Calculated properties

Li2SiSe3 (space group Cc) by PBEsol (remark: without LO-TO splitting) → ω_max(Γ) 472 cm⁻¹
tetragonal CIn₂S (space group I4̄2d, #122) by PBEsol (remark: without LO-TO splitting) → ω_max(Γ) 615 cm⁻¹
orthorhombic As₄N₆O (space group Pnnm, #58) by MACE-MPA-0 (machine-learned potential) (remark: without LO-TO splitting) → ω_max(Γ) 927 cm⁻¹
trigonal ordered In₀.₇₅Ga₀.₂₅N (space group P3m1, #156) by PBEsol (remark: without LO-TO splitting) → ω_max(Γ) 649 cm⁻¹